First-principles data

## GaAlP2 (I-42d), neutral Al vacancy, 32-atom cell
LDA results
remark: doubtful
cell spin magnetic moment: 0.000 Bohr magnetons
maximum local spin moment: 0.000 Bohr magnetons

## Cd3Zn3S5Se (P3m1), Bi incorporated on the S sublattice (site 3 of 5), on 1 of 15 sublattice sites
MS2 results
remark: doubtful: the moment doesn't fit the electron count, so bands are partly filled on this k-mesh
cell spin magnetic moment: 0.758 Bohr magnetons
maximum local spin moment: 0.154 Bohr magnetons

## YScSiO5 (C2), F incorporated on the O sublattice (site 3 of 10), on 1 of 20 sublattice sites
PBEsol results
cell spin magnetic moment: 1 Bohr magnetons
maximum local spin moment: 0.200 Bohr magnetons

## ZnSiO3 (zinc metasilicate) (C2/m), neutral Si vacancy, 30-atom simulation cell
PBEsol results
remark: doubtful: the moment doesn't fit the electron count, so bands are partly filled on this k-mesh
cell spin magnetic moment: 2.611 Bohr magnetons
maximum local spin moment: 0.451 Bohr magnetons